| compound | case | functional | remark | result |
|---|---|---|---|---|
| gaseous TiHF2 | name: difluorohydridotitanium | B2GP-PLYP-D3(BJ)//ωB97X-D3(BJ) | not checked against measurements | vertical ionization energy 9.40 eV; adiabatic ionization energy 8.99 eV; vertical electron affinity 0.82 eV; adiabatic electron affinity 1.06 eV; anion vertical detachment energy 1.34 eV |
| gaseous CHFCl | name: chlorofluoromethyl radical | CCSD(T)//ωB97X-D3(BJ) | not checked against measurements | vertical ionization energy 9.20 eV; vertical electron affinity 0.03 eV; anion vertical detachment energy 2.32 eV |
| gaseous Rh(allyl)3 | name: tris(allyl)rhodium | ωB97M-V//ωB97X-D3(BJ) | not checked against measurements | vertical ionization energy 7.69 eV; adiabatic ionization energy 7.00 eV; adiabatic electron affinity (the anion is rearranged) 0.09 eV; anion vertical detachment energy (the anion is rearranged) 1.42 eV |
| gaseous RuO2F | name: fluorodioxoruthenium | PBE0-D3(BJ)//ωB97X-D3(BJ) | not checked against measurements; the double hybrid and the other functionals disagree | vertical ionization energy 10.86 eV |
| gaseous SnH2Cl | name: chlorodihydridotin | PBE0-D3(BJ)//ωB97X-D3(BJ) | not checked against measurements | vertical ionization energy 8.76 eV; adiabatic ionization energy 7.86 eV; vertical electron affinity 1.80 eV; adiabatic electron affinity 2.48 eV; anion vertical detachment energy 2.94 eV |
| gaseous TiCl2(NMe2)2 | name: dichlorobis(dimethylamido)titanium | ωB97M-V//ωB97X-D3(BJ) | not checked against measurements | vertical ionization energy 8.64 eV; adiabatic ionization energy 7.91 eV; vertical electron affinity 0.90 eV; adiabatic electron affinity 1.64 eV; anion vertical detachment energy 2.08 eV |
| gaseous BCl2(OH) | name: dichloro(hydroxy)borane | CCSD(T)//ωB97X-D3(BJ) | not checked against measurements | vertical ionization energy 11.87 eV; adiabatic ionization energy 11.36 eV |
| gaseous ScI2(OH) | name: hydroxodiiodoscandium | PBE0-D3(BJ)//ωB97X-D3(BJ) | not checked against measurements | vertical ionization energy 9.11 eV; adiabatic ionization energy (the cation is rearranged) 8.76 eV; adiabatic electron affinity 1.58 eV |
| gaseous NiHBr | name: bromohydridonickel | r2SCAN-D4//ωB97X-D3(BJ) | not checked against measurements | vertical ionization energy 10.20 eV; adiabatic ionization energy (the cation is rearranged) 8.83 eV; vertical electron affinity 2.23 eV; adiabatic electron affinity 2.39 eV; anion vertical detachment energy 2.60 eV |
| gaseous Zr(NHMe)4 | name: tetrakis(methylamido)zirconium | r2SCAN-D4//ωB97X-D3(BJ) | not checked against measurements | vertical ionization energy 7.21 eV; adiabatic ionization energy 6.87 eV |
| gaseous Mg(NHMe)2 | name: bis(methylamido)magnesium | ωB97M-V//ωB97X-D3(BJ) | not checked against measurements | vertical ionization energy 7.98 eV; adiabatic ionization energy 7.69 eV; adiabatic electron affinity 0.16 eV; anion vertical detachment energy 0.68 eV |
| gaseous C2HF | name: fluoroacetylene | ωB97M-V//ωB97X-D3(BJ) | - | vertical ionization energy 11.22 eV; adiabatic ionization energy 10.98 eV |
| gaseous MoOClBr | name: bromochlorooxomolybdenum | CCSD(T)//ωB97X-D3(BJ) | not checked against measurements | vertical ionization energy 9.24 eV; adiabatic ionization energy 9.07 eV; vertical electron affinity 2.06 eV; adiabatic electron affinity 2.19 eV; anion vertical detachment energy 2.22 eV |
| gaseous RuCpEt(CO)2 | name: dicarbonyl(cyclopentadienyl)(ethyl)ruthenium | ωB97M-V//ωB97X-D3(BJ) | not checked against measurements | vertical ionization energy 8.13 eV; adiabatic ionization energy 7.60 eV; adiabatic electron affinity 0.09 eV; anion vertical detachment energy 0.96 eV |
| gaseous SiH3(NMe2) | name: (dimethylamino)silane | CCSD(T)//ωB97X-D3(BJ) | not checked against measurements | vertical ionization energy 8.63 eV; adiabatic ionization energy 8.15 eV |
| gaseous AlHCl2 | name: dichlorohydridoaluminium | B2GP-PLYP-D3(BJ)//ωB97X-D3(BJ) | - | vertical ionization energy 11.79 eV; adiabatic ionization energy 11.01 eV |
| gaseous B(SiH3)2 | name: bis(silyl)boron | CCSD(T)//ωB97X-D3(BJ) | not checked against measurements | vertical ionization energy 7.53 eV; adiabatic ionization energy 7.23 eV; vertical electron affinity 1.24 eV; adiabatic electron affinity 1.60 eV; anion vertical detachment energy 1.87 eV |
| gaseous VO(OiPr)3 | name: triisopropoxooxovanadium | ωB97M-V//ωB97X-D3(BJ) | not checked against measurements | vertical ionization energy 9.60 eV; adiabatic ionization energy 9.05 eV; vertical electron affinity 0.54 eV; adiabatic electron affinity 1.69 eV; anion vertical detachment energy 2.74 eV |
| gaseous Si(NEtMe)(OMe)2 | name: (ethylmethylamido)dimethoxosilicon | PBE0-D3(BJ)//ωB97X-D3(BJ) | not checked against measurements | vertical ionization energy 7.10 eV; adiabatic ionization energy 5.64 eV; vertical electron affinity 0.30 eV; adiabatic electron affinity 1.18 eV; anion vertical detachment energy 1.98 eV |
| gaseous NiF2 | name: nickel difluoride | ωB97M-V//ωB97X-D3(BJ) | not checked against measurements | vertical ionization energy 12.50 eV; adiabatic ionization energy 12.28 eV; vertical electron affinity 2.09 eV; adiabatic electron affinity 2.22 eV |
| gaseous Cu(acac) | name: (acetylacetonato)copper | B2GP-PLYP-D3(BJ)//ωB97X-D3(BJ) | not checked against measurements; the double hybrid and the other functionals disagree | vertical ionization energy 8.88 eV; adiabatic ionization energy 8.41 eV |
| gaseous Hf(NMe2)(OH)3 | name: (dimethylamido)trihydroxohafnium | PBE0-D3(BJ)//ωB97X-D3(BJ) | not checked against measurements | vertical ionization energy 7.85 eV; adiabatic ionization energy 7.30 eV |
| gaseous TaO(OH)2 | name: dihydroxooxotantalum | ωB97M-V//ωB97X-D3(BJ) | not checked against measurements | vertical ionization energy 8.29 eV; adiabatic ionization energy 7.79 eV; vertical electron affinity 1.03 eV; adiabatic electron affinity 1.15 eV; anion vertical detachment energy 1.29 eV |
| gaseous GaF2(OH) | name: difluoro(hydroxo)gallium | r2SCAN-D4//ωB97X-D3(BJ) | not checked against measurements | vertical ionization energy 12.48 eV; adiabatic ionization energy 11.76 eV; vertical electron affinity 0.47 eV; adiabatic electron affinity 1.48 eV; anion vertical detachment energy 2.75 eV |
| gaseous CoCl2(C2H4) | name: dichloro(ethylene)cobalt | PBE0-D3(BJ)//ωB97X-D3(BJ) | not checked against measurements | vertical ionization energy 9.44 eV; vertical electron affinity 1.93 eV; adiabatic electron affinity 2.52 eV; anion vertical detachment energy 3.00 eV |
| gaseous TaH3 | name: tantalum trihydride | B2GP-PLYP-D3(BJ)//ωB97X-D3(BJ) | not checked against measurements | vertical ionization energy 7.89 eV; adiabatic ionization energy 7.71 eV; vertical electron affinity 0.62 eV; adiabatic electron affinity 0.76 eV; anion vertical detachment energy 0.96 eV |
| gaseous Nb(NtBu)(NEt2) | name: (tert-butylimido)(diethylamido)niobium | r2SCAN-D4//ωB97X-D3(BJ) | not checked against measurements; a ground state's spin is unsure | vertical ionization energy 6.12 eV; adiabatic ionization energy (the cation is rearranged) 5.26 eV; vertical electron affinity 0.46 eV; adiabatic electron affinity 0.63 eV; anion vertical detachment energy 0.71 eV |
| gaseous Ta(NtBu)Br | name: bromo(tert-butylimido)tantalum | B2GP-PLYP-D3(BJ)//ωB97X-D3(BJ) | not checked against measurements; a ground state's spin is unsure | vertical ionization energy 6.93 eV; adiabatic ionization energy 6.69 eV; vertical electron affinity 1.35 eV; adiabatic electron affinity 1.74 eV |
| gaseous GeMe(NH2) | name: amido(methyl)germanium | PBE0-D3(BJ)//ωB97X-D3(BJ) | not checked against measurements | vertical ionization energy 8.45 eV; adiabatic ionization energy 8.05 eV |
| gaseous AlCl(SH) | name: chloro(sulfanyl)aluminium | PBE0-D3(BJ)//ωB97X-D3(BJ) | not checked against measurements | vertical ionization energy 8.43 eV; adiabatic ionization energy 7.58 eV; vertical electron affinity 1.56 eV; adiabatic electron affinity 2.03 eV; anion vertical detachment energy 2.43 eV |
| gaseous AlBr3(thf) | name: tribromo(tetrahydrofuran)aluminium | B2GP-PLYP-D3(BJ)//ωB97X-D3(BJ) | not checked against measurements | vertical ionization energy 9.72 eV; adiabatic ionization energy 9.13 eV; adiabatic electron affinity (the anion is in loosely held pieces) 0.16 eV; anion vertical detachment energy (the anion is in loosely held pieces) 2.83 eV |
| gaseous Ga(OSiH3) | name: (siloxo)gallium | ωB97M-V//ωB97X-D3(BJ) | not checked against measurements | vertical ionization energy 10.17 eV; adiabatic ionization energy 9.71 eV |